Calculated properties

* Y2ScPt4Ga3 (P-4m2): r²SCAN ħω_p (intraband, unscreened) 3.45 eV, minimum unscreened plasma energy over polarizations 2.78 eV, lowest plasmon energy ħω_pl 13.49 eV, plasmonic figure of merit −ε′/ε″ at 633 nm 0.10, solar-weighted absorptance of an optically thick sample 43 %, daylight transmittance of a 10 nm film 32 %